Computed values

amorphous Si3N4 surface with 4.3 NH2 nm⁻² and 4.3 NH nm⁻², reaction RuO4 → RuO4* (in which the surface's Si-N bond parts) at a full inhibitor layer of CF3COOH (bound by CF3COOH + NH2* → C2O2F3* + NH3; 3.4 per nm²), 1.16 nm² supercell, gas pressure 10 Pa by transition-state theory on HSE06-D3(BJ)//r2SCAN+rVV10 (remark: not checked against measurements; from a constrained structure, not a true saddle; its edge-sharing tetrahedra may be unusually reactive; one patch of a glass that a learned potential made; the final products' energy is unknown; the slab has a lower form; with estimated vibrations) → log10 of the net rate per site in s⁻¹, ignoring competing reactions (150 °C) -30.7, log10 of the net rate per site in s⁻¹, ignoring competing reactions (250 °C) -24.7, log10 of the net rate per site in s⁻¹, ignoring competing reactions (350 °C) -20.6
a-InGaZnO4 (cooling rate 3 K/ps), Zn atom (bonded to 5 O; 2.83 Å from the defect) at an O vacancy (charge +2; the missing O was bonded to 1 In, 1 Ga and 1 Zn; nearest metals Zn at 2.3 Å, Zn at 2.8 Å, Ga at 3.0 Å, Ga at 3.0 Å and In at 3.2 Å) by r2SCAN meta-GGA (remark: such values missed their lab check; a learned potential made the glass) → quadrupole coupling C_Q of ⁶⁷Zn 11.8 MHz, field-gradient asymmetry η 0.84
amorphous mixed oxide of indium, gallium and zinc in the atomic proportions 10:1:1, O atom (bonded to 2 In and 1 Ga; 2.40 Å from the defect) at interstitial H (charge +1; as a hydroxyl; nearest metals In at 2.6 Å, In at 2.7 Å, In at 2.8 Å, Ga at 3.0 Å and In at 3.2 Å) by r2SCAN meta-GGA (remark: such values missed their lab check; a learned potential made the glass) → quadrupole coupling C_Q of ¹⁷O 4.69 MHz, field-gradient asymmetry η 0.82
gas-phase reaction Hf(CH2tBu)Cl3 → HfCl3 + CH2tBu by a collision-limit estimate on PBE0-D3(BJ) (remark: not checked against measurements) → log10 of an upper bound on the high-pressure rate constant in s⁻¹ (200 °C) -13.6, log10 of an upper bound on the high-pressure rate constant in s⁻¹ (300 °C) -7.8, log10 of an upper bound on the high-pressure rate constant in s⁻¹ (400 °C) -3.7
amorphous Al2O3 with 7.2 OH per nm², reaction [C4H9O3P]H* + Ru(EtCp)2 → [C4H9O3P]Ru(EtCp)* + EtCpH (Ru(EtCp)2 = bis(ethylcyclopentadienyl)ruthenium) at a full inhibitor layer of butylphosphonic acid (bound by BuPO3H2 + OH* → PC4H10O3* + H2O; 5.4 per nm²), less one molecule per cell,, 1.11 nm² cell, gas at 10 Pa by transition-state theory on rev-vdW-DF2//r2SCAN+rVV10 (remark: not checked against measurements; one patch of a glass that a learned potential made; the reference layer relaxed to a lower form; the slab has a lower form; with estimated vibrations) → Arrhenius activation energy of the reaction from the adsorbed state (250 °C) 2.23 eV, log10 of the rate constant of the reaction from the adsorbed state in s⁻¹ (250 °C) -9.6, log10 of the reverse rate constant in s⁻¹ (250 °C) 5.6, Arrhenius activation energy of desorption of the gaseous product (250 °C) 0.64 eV, log10 of the rate constant of desorption of the gaseous product in s⁻¹ (250 °C) 10.8, log10 of the reaction probability per collision (250 °C) -21.8
Al(CH3CH(CH2)CH3)3* + Ti(CH3)Cl3* → Al(CH3CH(CH2)CH3)3Cl* + Ti(CH3)Cl2* on the Al-terminated γ-TiAl(110) surface by rev-vdW-DF2 (remark: this method puts whole depositions too far uphill) → reaction energy (each species adsorbed separately) 0.28 eV
Al(CH3)2I adsorbed on Mo(111) by rev-vdW-DF2 (remark: some starts fell apart, so it may be short-lived) → zero-point energy change on adsorption -0.02 eV, net Bader charge on the adsorbate -0.31 e, work function change on adsorption (one adsorbate per 1.2 nm²) -0.18 eV, highest harmonic wavenumber of the adsorbate 2978 cm-1
Si, B_i diffusion, path: the lowest for long-range travel, charge -1 by HSE06 hybrid DFT (remark: the same calculation in r2SCAN missed its lab check) → lowest principal value of the saddle's elastic dipole less the ground state's orientation average (positive if it expands the crystal) -6.0 eV, middle principal value of the saddle's elastic dipole less the ground state's orientation average (positive if it expands the crystal) 5.2 eV, highest principal value of the saddle's elastic dipole less the ground state's orientation average (positive if it expands the crystal) 11.0 eV